hybrid DFT (HSE06) gives In2Sc4O9 (space group P-3c1, no. 165) a high-frequency dielectric constant ε_∞ of 4.03, a refractive index n of 2.01, a refractive index anisotropy (Δn) of 0.056, a below-gap reflectance of 0.112 and a clamped-ion polarisability of 21.7 Å³ per formula unit.